Calculated properties

amorphous SiO2 slab terminated by 4.1 F per nm², reaction BuSH → SBu* + H* (by S-H scission, opening one of the surface's Si-O bonds; BuSH = butanethiol), 1.45 nm² cell; ωB97M-V//r2SCAN+rVV10 (remark: r2SCAN+rVV10 missed its lab check on barriers; an unconfirmed saddle; one patch of a glass that a learned potential made; the slab has a lower form); reaction barrier from the adsorbed state: 1.88 eV; apparent barrier (transition state vs. separated reactants): 1.16 eV
H-terminated Si(100)-(2×1), one H per dimer atom, etch step (*Ge)(*Si)(*SiH)SiH + HCl(g) → (*Si)(*SiH)SiHCl + *GeH (HCl breaking the Si-Ge back bond; Ge in place of one of the site's Si neighbours), 1.18 nm² cell; HSE06-D3(BJ)//r2SCAN+rVV10 (remark: r2SCAN+rVV10 missed its lab check on barriers; a lower path may exist); energy barrier from the adsorbed state: 1.44 eV; energy of the transition state relative to the isolated reactants: 1.21 eV; E_b,rev: 1.27 eV; maximum energy climb along the reaction path, from any state to a later one: 1.44 eV